Calculated properties

Compound	Case	Method	d_NN(Er–O) at q = +1 [Å]	off-center distance of the Er dopant, charge state +1 [Å]	d_NN(Er–O) at q = 0 [Å]	off-center distance of the Er dopant, charge state 0 [Å]	d_NN(Er–O) at q = -1 [Å]	off-center distance of the Er dopant, charge state -1 [Å]
bromellite (BeO)	Er atom occupying a Be lattice site	HSE06 hybrid DFT	2.03	0.05	2.05	0.16	2.04	0.30